| Crystal | System | Theory | Remark | In 3d5/2 binding energy shift relative to the substrate peak [eV] |
|---|---|---|---|---|
| InP(110) (clean surface) | surface In atom (bonded to 3 P, and to I of the adsorbate; 0.2 Å below the adsorbate-free surface's top heavy atom; one of 2 alike) beside reacted SiH2I2 (split into H2ISi (on In and P) and I (on In)), coverage 0.68 per nm² | PBEsol ΔSCF on r2SCAN+rVV10 geometries | its lab check passed, but had no case like this; other products may be lower | 0.13 |
| bare bixbyite In2O3(111) | surface In atom (bonded to 5 O, and to F of the adsorbate; 1.0 Å below the adsorbate-free surface's top heavy atom; one of 2 alike) beside intact adsorbed MoF6, coverage 0.56 per nm² | HSE06 ΔSCF on r2SCAN+rVV10 geometries | its lab check passed, but had no case like this; partly dissociated, with a bond stretched by over 18%; at best metastable, as a reacted form is lower; a bond of the surface opens | 0.16 |